Calculations on an I atom (in HIOSb; bonded to Sb; accepting an H bond from O) of the adsorbed product of the step O-SbI2* + H2O → O-SbI(OH)* + HI (earlier: SbI3 binds at O-H and loses I as HI) on α-cristobalite SiO2(101) with 4.9 Q³ silanols/nm² (coverage 0.61 per nm²) with r2SCAN+rVV10 (remark: the product may have lower forms) yield an I–Sb bond length of 2.78 Å, a H-to-acceptor distance in the hydrogen bond received from oxygen of 2.89 Å and a z − z(top heavy atom of the adsorbate-free surface) of 2.3 Å.